Calculated properties

amorphous In-Ga-O with In:Ga = 1:5, O atom (bonded to 1 In and 2 Ga; 2.61 Å from the defect) at interstitial H (charge -1; as a hydroxyl; nearest metals Ga at 2.6 Å, Ga at 2.6 Å, In at 2.8 Å, Ga at 3.1 Å and Ga at 3.1 Å)
functional: r²SCAN
remark: such values missed their lab check; a learned potential made the glass; metals trap two of the electrons, and in HSE06 such forms are almost never as stable as charge +1
quadrupole coupling C_Q of ¹⁷O: 5.73 MHz
field-gradient asymmetry η: 0.78

the reaction Sc(Me-amd)Cp2* → ScCp2* + Me-amd* on Al/Sc-terminated Al3Sc(111), Me-amd: N,N'-dimethylacetamidinate
functional: rev-vdW-DF2
remark: this method puts whole depositions too far uphill
reaction energy (each species adsorbed separately): -0.49 eV

gas-phase dissociation ZnMe(OPh)⁺ → Zn(OPh)⁺ + CH3
functional: ωB97M-V//ωB97X-D3(BJ)
remark: not checked against measurements; a ground state's spin is unsure
dissociation energy at 0 K: 3.24 eV

β-trisilicon tetranitride, pair made of C substituting for Si and H at an interstitial site, charge 0, spin 1/2, about Cs symmetry, nucleus: N with 1 C at 1.44 Å and 2 Si at 1.77 Å, 1.44 Å from the atom with the most spin
functional: HSE
remark: this charge is never the stable one; the sign means little, as η is near 1
quadrupole coupling eQVzz/h of ¹⁴N: 2.99 MHz
field-gradient asymmetry η: 1